DFT results

Compound	Space group	Functional	Result
Ca2BaGeBr8	P2/m, no. 10	r2SCAN+rVV10	mean Bader basin volume (Ba) 27.9 Å³; mean Bader basin volume (Ca) 14.1 Å³; mean Bader basin volume (Ge) 17.9 Å³; mean Bader basin volume (Br) 40.8 Å³
Cs4Cd2PbGe	Amm2	r2SCAN	mean Bader basin volume (Cs) 44.5 Å³; mean Bader basin volume (Cd) 39.1 Å³; mean Bader basin volume (Pb) 56.2 Å³; mean Bader basin volume (Ge) 46.6 Å³